Simulation summary

At the PET-OMat-S+D3(BJ) (machine-learned potential) level, Cl substituting for S in molybdenite (MoS2) in P63/mmc, no. 194 (1-in-16 doping, with +1.5% equibiaxial strain parallel to (0001)) shows a substitution energy E_sub of 0.4 eV.
In experiments on HfN (Fm-3m), the work function is 3.7 eV. At the r²SCAN level, the HfN(10-10) surface in P63/mmc, no. 194 (film thickness 8.1 Å) shows a work function φ of 4.0 eV.
At the PBEsol level, the (100) surface of Ag2CuSn in Pmmn (7.1 Å film) (remark: doubtful: it includes the strain energy of another functional's geometry) shows a surface energy per unit area of 0.9 J m-2.
At the PBEsol level, O2Tc in P21/c, no. 14 shows a minimum distance between any two atoms of 1.920 Å.
At the PW91 level, neutral antisite P on the In sublattice in CuPt-ordered In0.5Al0.5P in R3m, no. 160 (relative to the pure elements, supercell of 28 atoms) (remark: doubtful: it includes the strain energy of another functional's geometry) shows an energy of formation of 1.6 eV.
At the PBEsol level, C3HfTa2 in P-3m1, no. 164 (remark: without LO-TO splitting) shows a maximum zone-center phonon frequency (no LO-TO splitting) of 665 cm-1.
At the revPBE+D3(BJ) level, the Au5Li2(100) surface in C2/m, no. 12 (film thickness 14.0 Å) (remark: doubtful: it includes the strain energy of another functional's geometry) shows a surface energy per unit area of 1.6 J m-2.
According to rev-vdW-DF2, a 2D slab of tungstenite (S2W) in P63/mmc, no. 194 (4L) has an energy of cleavage of 0.4 J m-2.